First-principles data

| Compound | System | Method | Remark | Net number of unpaired spins (0.9 Å apart) |
|---|---|---|---|---|
| neutral Ga atom interacting with a neutral Lu atom in vacuum | lowest electronic state found, unrestricted calculation | scalar-relativistic LDA | unlike r2SCAN's | 0.00 |